## aqueous substitution reaction between H3PO4 and ZrF3(OSi(OH)3) yielding ZrF3(OP(O)(OH)2) and Si(OH)4, undissociated solutes at 1 mol L⁻¹ in pure water, no explicit solvent molecules
r2SCAN-D4/SMD//B3LYP-D4 results
remark: checked against only a few measurements
Gibbs energy of reaction at 25 °C: -4.1 kJ/mol

## aqueous reaction HF + C6H5F3Si (SMILES F[Si](F)(F)c1ccccc1) → SiF4 + C6H6 (SMILES c1ccccc1), undissociated solutes at 1 mol L⁻¹ in pure water, no explicit solvent molecules
ωB97M-V/C-PCM//B3LYP-D4 results
remark: checked against only a few measurements
Gibbs energy of reaction at 25 °C: -114.3 kJ/mol

## solution-phase reaction CH3C(O)OOH + Si(OH)3(SiF3) → CH3COOH + Si(OH)3(OSiF3) (solvent: water), undissociated solutes at 1 mol L⁻¹ in pure water, no explicit solvent molecules
LC-ωPBE-D3(BJ)/SMD//B3LYP-D4 results
remark: checked against only a few measurements
Gibbs energy of reaction at 25 °C: -573.3 kJ/mol

## aqueous reaction H2O + H16GeO2Si9 (SMILES [OH][Ge]1([OH])[SiH]2[SiH2][SiH]3[SiH2][SiH]([SiH2]2)[SiH2][SiH]1[SiH2]3) → H18GeO3Si9 (SMILES [OH][Ge]([OH])([OH])[SiH]1[SiH2][SiH]2[SiH2][SiH2][SiH2][SiH]([SiH2]2)[SiH2]1), undissociated solutes at 1 mol L⁻¹ in pure water, no explicit solvent molecules
LC-ωPBE-D3(BJ)/SMD//B3LYP-D4 results
remark: checked against only a few measurements
Gibbs energy of reaction at 25 °C: 10.4 kJ/mol

## aqueous reaction CH3C(O)OOH + H16Ge10O2 (SMILES [OH][Ge]1([OH])[GeH]2[GeH2][GeH]3[GeH2][GeH]([GeH2]2)[GeH2][GeH]1[GeH2]3) → CH3COOH + H16Ge10O3 (SMILES [OH][Ge]1([OH])[O][GeH]2[GeH2][GeH]3[GeH2][GeH]([GeH2]2)[GeH2][GeH]1[GeH2]3), undissociated solutes at 1 mol L⁻¹ in pure water, no explicit solvent molecules
ωB97M-V/SMD//B3LYP-D4 results
remark: checked against only a few measurements
Gibbs energy of reaction at 25 °C: -364.3 kJ/mol
electronic energy of reaction: -372.1 kJ/mol

## aqueous HF + Si(OH)3(Si(GeH3)(SiH3)2) reaction that gives SiF(OH)3 + SiH(GeH3)(SiH3)2, undissociated solutes at 1 mol L⁻¹ in pure water, no explicit solvent molecules
ωB97M-V/SMD//B3LYP-D4 results
remark: checked against only a few measurements; the continuum hydrates HF too weakly
Gibbs energy of reaction at 25 °C: -149.5 kJ/mol
electronic energy of reaction: -132.8 kJ/mol

## solution-phase reaction H2O2 + HfF3(NH2) → NH3 + HfF3(OOH) (solvent: water), undissociated solutes at 1 mol L⁻¹ in pure water, no explicit solvent molecules
PBE0-D3(BJ)/SMD//B3LYP-D4 results
remark: checked against only a few measurements
Gibbs energy of reaction at 25 °C: -65.5 kJ/mol

## reaction H2O2 + Si(OH)3(Ge(GeH3)3) ⟶ H2O + Si(OH)3(OGe(GeH3)3) (aqueous), undissociated solutes at 1 mol L⁻¹ in pure water, no explicit solvent molecules
r2SCAN-D4/SMD//B3LYP-D4 results
remark: checked against only a few measurements
Gibbs energy of reaction at 25 °C: -442.6 kJ/mol